amorphous InGaZnO4 (cooled at 270 K/ps), Ga atom (bonded to 4 O at 1.81 to 1.93 Å), defect-free, quenched sample 6
functional: r2SCAN
remark: such values missed their lab check; a learned potential made the glass
⁷¹Ga quadrupolar coupling constant C_Q: 17.4 MHz
ηQ: 0.64